Compound & System & Theory & Remark & Cl(3p) character of the hole left by vertical ionisation [%] & r.m.s. radius of the orbital that loses an electron on vertical ionisation [angstrom] \\
\hline
gaseous BOCl2 & name: dichlorooxoboron & ωB97M-V//ωB97X-D3(BJ) & spin-contaminated & 97 & 1.9 \\